Computed values

## a-InGaZnO4 (cooling rate 270 K/ps), O atom (bonded to 1 In, 1 Ga and 1 Zn; 3.43 Å from the defect) at interstitial H (charge -1; as a hydroxyl; nearest metals Zn at 2.1 Å, Ga at 2.3 Å, Ga at 2.5 Å, In at 2.9 Å and In at 3.2 Å)
r²SCAN results
remark: not checked against measurements; a learned potential made the glass; metals trap two of the electrons, and in HSE06 such forms are almost never as stable as charge +1; includes a lasting rearrangement of the glass; without the cell's charged background, about 0.2 eV higher per unit of positive charge; with the core hole its sign may differ
initial-state ΔBE(O 1s) vs. the O mean in the defect-free film: -0.31 eV
initial-state O 1s core-level binding energy shift relative to the same atom in the defect-free structure: -0.76 eV